| formula | space group | method | states at the Fermi level [per eV per atom] |
|---|---|---|---|
| NiPdGa | #129 | r2SCAN | 0.50 |
| ordered Mg0.5Zn0.5 | #51 | r2SCAN | 0.27 |